Computed values

the gas-phase reaction SiH3CH2CHCH2 → CH3CHCH2 + SiH2 was studied in PBE0-D3(BJ), where its magnitude of the imaginary vibrational wavenumber at the saddle point equals 1113 cm-1, its dTS(Si-H), breaking bond equals 1.51 Å, its dTS(Si-C), breaking bond equals 2.325 Å and its C–H distance in the transition state, forming bond equals 1.572 Å. the gas-phase reaction Zr(NEtMe)(OMe)3 → Zr(NHMe)(OMe)3 + C2H4 was studied in PBE0-D3(BJ), where its modulus of the imaginary harmonic frequency of the transition structure equals 920 cm-1, its dTS(C-H), breaking bond equals 1.724 Å, its dTS(N-C), breaking bond equals 1.539 Å and its d(N-H) of the forming bond in the transition state equals 1.144 Å. Within PBE0-D3(BJ), the gas-phase reaction Ba(NEt2)2 → BaH(NEt2) + EtN=CHMe is found to have a modulus of the imaginary harmonic frequency of the transition structure of 125 cm-1, a dTS(C-H), breaking bond of 2.635 Å, a dTS(Ba-N), breaking bond of 2.752 Å and a d(Ba-H) of the forming bond in the transition state of 2.344 Å. Within PBE0-D3(BJ), the gas-phase reaction Zn(NiPr2)2 → Zn(NHiPr)(NiPr2) + propene is found to have a modulus of the imaginary harmonic frequency of the transition structure of 957 cm-1, a dTS(C-H), breaking bond of 1.711 Å, a dTS(N-C), breaking bond of 1.551 Å and a d(N-H) of the forming bond in the transition state of 1.144 Å. the gas-phase reaction AsH2(CF3) → AsH + CHF3 was studied in PBE0-D3(BJ), where its modulus of the imaginary harmonic frequency of the transition structure equals 452 cm-1, its dTS(As-H), breaking bond equals 1.659 Å, its dTS(As-C), breaking bond equals 2.489 Å and its d(C-H) of the forming bond in the transition state equals 1.286 Å. the gas-phase reaction Al(N(CH3)2)(CH3)2 → AlH(CH3)2 + CH3NCH2 was studied in PBE0-D3(BJ), where its magnitude of the imaginary vibrational wavenumber at the saddle point equals 403 cm-1, its dTS(C-H), breaking bond equals 1.886 Å, its dTS(Al-N), breaking bond equals 2.021 Å and its Al–H distance in the transition state, forming bond equals 1.696 Å. the gas-phase reaction Si(OH)(OtBu)3 → Si(OH)2(OtBu)2 + Me2C=CH2 was studied in PBE0-D3(BJ), where its modulus of the imaginary harmonic frequency of the transition structure equals 1356 cm-1, its dTS(C-H), breaking bond equals 1.243 Å, its dTS(O-C), breaking bond equals 2.221 Å and its d(O-H) of the forming bond in the transition state equals 1.434 Å. Within PBE0-D3(BJ), the gas-phase reaction Y(vinyl)3 → YH(vinyl)2 + C2H2 is found to have a modulus of the imaginary harmonic frequency of the transition structure of 398 cm-1, a dTS(C-H), breaking bond of 2.123 Å, a dTS(Y-C), breaking bond of 2.593 Å and a d(Y-H) of the forming bond in the transition state of 2.011 Å. the gas-phase reaction Zr(OMe)3(OtBu) → Zr(OH)(OMe)3 + Me2C=CH2 was studied in PBE0-D3(BJ), where its modulus of the imaginary harmonic frequency of the transition structure equals 1477 cm-1, its dTS(C-H), breaking bond equals 1.245 Å, its dTS(O-C), breaking bond equals 2.180 Å and its d(O-H) of the forming bond in the transition state equals 1.438 Å. the gas-phase reaction TaEt5 + H2S → TaEt4(SH) + C2H6 was studied in PBE0-D3(BJ), where its modulus of the imaginary harmonic frequency of the transition structure equals 213 cm-1, its dTS(S-H), breaking bond equals 1.456 Å, its dTS(Ta-C), breaking bond equals 2.335 Å, its d(C-H) of the forming bond in the transition state equals 1.724 Å and its d(Ta-S) of the forming bond in the transition state equals 2.860 Å. Within PBE0-D3(BJ), the gas-phase reaction ZnH(OH) → Zn + H2O is found to have a modulus of the imaginary harmonic frequency of the transition structure of 1138 cm-1, a dTS(Zn-H), breaking bond of 1.602 Å, a dTS(Zn-O), breaking bond of 1.930 Å and a d(O-H) of the forming bond in the transition state of 1.685 Å. the gas-phase reaction La(Me-amd)3 + H2O → La(OH)(Me-amd)2 + HMe-amd (Me-amd: N,N'-dimethylacetamidinato) was studied in PBE0-D3(BJ), where its modulus of the imaginary harmonic frequency of the transition structure equals 606 cm-1, its dTS(O-H), breaking bond equals 1.163 Å, its dTS(La-N), breaking bond equals 2.856 Å, its d(N-H) of the forming bond in the transition state equals 1.326 Å and its d(La-O) of the forming bond in the transition state equals 2.474 Å. Within PBE0-D3(BJ), the gas-phase reaction Mg(OtBu)2 + H2O → Mg(OH)(OtBu) + tBuOH is found to have a modulus of the imaginary harmonic frequency of the transition structure of 804 cm-1, a dTS(O-H), breaking bond of 1.184 Å, a dTS(Mg-O), breaking bond of 1.935 Å, a d(O-H) of the forming bond in the transition state of 1.249 Å and a d(Mg-O) of the forming bond in the transition state of 1.963 Å. Within PBE0-D3(BJ), the gas-phase reaction TeF2 + NH3 → TeF(NH2) + HF is found to have a modulus of the imaginary harmonic frequency of the transition structure of 385 cm-1, a dTS(N-H), breaking bond of 1.353 Å, a dTS(Te-F), breaking bond of 2.413 Å, a d(F-H) of the forming bond in the transition state of 1.066 Å and a d(Te-N) of the forming bond in the transition state of 2.142 Å. Within PBE0-D3(BJ), the gas-phase reaction Co(EtCp)2 → Co(EtCp)(CH3) + cyclo[C(CH2)CHCHCHCH] (remark: a ground state's spin is unsure; a bond opens before this saddle, over an unknown barrier) is found to have a magnitude of the imaginary vibrational wavenumber at the saddle point of 363 cm-1, a C···C distance in the TS, breaking bond of 1.957 Å, a dTS(Co-C), breaking bond of 2.812 Å and a Co–C distance in the transition state, forming bond of 2.086 Å. Within PBE0-D3(BJ), the gas-phase reaction AlH2(NEt2) → AlH3 + EtN=CHMe is found to have a modulus of the imaginary harmonic frequency of the transition structure of 624 cm-1, a dTS(C-H), breaking bond of 1.754 Å, a dTS(Al-N), breaking bond of 1.961 Å and a d(Al-H) of the forming bond in the transition state of 1.706 Å. Within PBE0-D3(BJ), the gas-phase reaction Ti(MeCp)(NMe2)3 → Ti(MeCp)H(NMe2)2 + MeN=CH2 is found to have a modulus of the imaginary harmonic frequency of the transition structure of 182 cm-1, a dTS(C-H), breaking bond of 1.831 Å, a dTS(Ti-N), breaking bond of 2.841 Å and a d(Ti-H) of the forming bond in the transition state of 1.753 Å. Within PBE0-D3(BJ), the gas-phase reaction Hf(MeCp)2Me(OMe) + HF → Hf(MeCp)MeF(OMe) + MeCpH is found to have a modulus of the imaginary harmonic frequency of the transition structure of 538 cm-1, a dTS(F-H), breaking bond of 1.127 Å, a dTS(Hf-C), breaking bond of 3.701 Å, a d(C-H) of the forming bond in the transition state of 1.433 Å and a d(Hf-F) of the forming bond in the transition state of 2.183 Å. the gas-phase reaction Ti(CH3)2Cp2 → TiCp2 + C2H6 was studied in PBE0-D3(BJ), where its magnitude of the imaginary vibrational wavenumber at the saddle point equals 604 cm-1, its shortest Ti-C distance in the transition state (breaking bond) equals 2.016 Å, its longest Ti-C distance in the transition state (breaking bond) equals 2.466 Å and its C–C separation in the transition state for the incipient bond equals 1.992 Å. Within PBE0-D3(BJ), the gas-phase reaction BiEt3 + NH3 → BiEt2(NH2) + C2H6 is found to have a modulus of the imaginary harmonic frequency of the transition structure of 997 cm-1, a dTS(N-H), breaking bond of 1.161 Å, a dTS(Bi-C), breaking bond of 2.897 Å, a d(C-H) of the forming bond in the transition state of 1.610 Å and a d(Bi-N) of the forming bond in the transition state of 2.309 Å. the gas-phase reaction PH2(tBu) + H2O → PH(tBu)(OH) + H2 was studied in PBE0-D3(BJ), where its modulus of the imaginary harmonic frequency of the transition structure equals 1297 cm-1, its dTS(O-H), breaking bond equals 1.116 Å, its dTS(P-H), breaking bond equals 1.807 Å, its H···H separation in the TS geometry for the nascent bond equals 1.142 Å and its d(P-O) of the forming bond in the transition state equals 1.928 Å. Within PBE0-D3(BJ), the gas-phase reaction SiHMe3 + NH3 → SiMe3(NH2) + H2 is found to have a modulus of the imaginary harmonic frequency of the transition structure of 1110 cm-1, a dTS(N-H), breaking bond of 1.156 Å, a dTS(Si-H), breaking bond of 1.951 Å, a H···H separation in the TS geometry for the nascent bond of 1.214 Å and a d(Si-N) of the forming bond in the transition state of 1.907 Å. the gas-phase reaction TiCp(OMe)3 + HF → TiCpF(OMe)2 + MeOH was studied in PBE0-D3(BJ), where its modulus of the imaginary harmonic frequency of the transition structure equals 314 cm-1, its dTS(F-H), breaking bond equals 1.148 Å, its dTS(Ti-O), breaking bond equals 2.034 Å, its d(O-H) of the forming bond in the transition state equals 1.172 Å and its d(Ti-F) of the forming bond in the transition state equals 2.368 Å. the gas-phase reaction Si(NiPr2)(OMe)3 → SiH(OMe)3 + iPrN=CMe2 was studied in PBE0-D3(BJ), where its modulus of the imaginary harmonic frequency of the transition structure equals 601 cm-1, its dTS(C-H), breaking bond equals 1.873 Å, its dTS(Si-N), breaking bond equals 1.856 Å and its d(Si-H) of the forming bond in the transition state equals 1.675 Å.